Computed values

Crystal & System & Functional & Nuclear quadrupole coupling constant CQ of ⁷³Ge [MHz] & Integrated spin magnetization in the atom's Voronoi volume [electrons] \\
\hline
argutite (GeO2) & V_Ge–Si_Ge center, charge -3, spin 1/2, about C1 symmetry, nucleus: Ge with 6 O at 1.85 to 1.96 Å, 3.66 Å from the atom with the most spin & PBEsol on HSE06 geometries & -22.4 & -0.001 \\